First-principles data

Li3Ce2YSe6 in C2/m was studied in r²SCAN, where its electron band mass equals 0.96 m₀.

Within r²SCAN+rVV10, BaUTe$_{6}$ in P2$_{1}$/c is found to have an electron band mass of 2.40 m₀.

Within r²SCAN, CaRuO3 in Cmcm is found to have an electron band mass of 1.30 m₀.

Ga(NO$_{2}$)(NO$_{3}$)$_{4}$ in C2 was studied in r²SCAN+rVV10, where its electron band mass equals 39.00 m₀.

AlF$_{3}$ in P4/nmm was studied in r²SCAN, where its electron band mass equals 0.57 m₀.

Rb$_{3}$Ho$_{3}$ThTe$_{8}$ in R$\bar{3}$m was studied in r²SCAN+rVV10, where its electron band mass equals 0.70 m₀.

Nb6SI9 in P-1 was studied in r²SCAN+rVV10, where its electron band mass equals 11.00 m₀.

AmB$_{4}$O$_{8}$ in C2/c was studied in r²SCAN, where its electron band mass equals 15.00 m₀.